amorphous 1:4:1 indium-gallium-zinc oxide, O atom (neighbours Ga at 1.81 Å (which has 4 O), Zn at 1.89 Å (4 O), Zn at 1.98 Å (5 O)), quenched sample no. 5, free of defects, convolved with a 1 eV broadening function, energies calibrated on the observed peak of ZnO by LAK with a full core hole on r2SCAN geometries (remark: such values missed their lab check; a learned potential made the glass) → onset of the O K-edge absorption (where the cross-section reaches 0.25 Mb) 532.22 eV, centroid of the O K-edge absorption (over 528 to 548 eV) 538.50 eV, peak energy of the O K-edge absorption (the only peak) 535.4 eV